Calculated properties

According to r2SCAN+rVV10, the reaction HfI4 → HfI3* + I* on hydroxylated m-ZrO2(-111) surface (4.5 bridging OH/nm²) (cell footprint 1.33 nm²) has an atoms-in-molecules (AIM) charge of the reacting Zr atom at the transition state of 2.63 e, an atoms-in-molecules (AIM) charge of the reacting O atom at the transition state of -1.30 e, an atoms-in-molecules (AIM) charge of the reacting Hf atom at the transition state of 2.32 e and an atoms-in-molecules (AIM) charge of the reacting I atom at the transition state of -0.68 e.
According to r2SCAN+rVV10, the ligand transfer F* + SiCl(CH3)3 → Cl* + SiF(CH3)3, which hands Cl to a top Zr atom (originally bonded to 6 F) on β-ZrF4(100) slab (simulation cell with a 1.54 nm² cross-section parallel to the surface) has an atomic charge of the reacting Zr atom at the transition state from Bader analysis of 2.85 e, an atomic charge of the reacting F atom at the transition state from Bader analysis of -0.77 e, an atomic charge of the reacting Si atom at the transition state from Bader analysis of 2.88 e and an atomic charge of the reacting Cl atom at the transition state from Bader analysis of -0.63 e.
At the r2SCAN+rVV10 level, the reaction O-Zr(NMe2)3* + NH3 → O-Zr(NH2)(NMe2)2* + HNMe2 (co-reactant's ligand exchange; following O-H* + Zr(NMe2)4 → O-Zr(NMe2)3* + HNMe2; the grafted Zr is bonded to one O and one OH of the surface) on α-cristobalite SiO2(101) with single silanols (one OH per surface Si) at 4.9 per nm² (cell cross-section 1.63 nm² parallel to the surface) shows a Bader partial charge of the reacting zirconium atom at the transition state of 2.54 e and a Bader partial charge of the reacting hydrogen atom at the transition state of 0.47 e.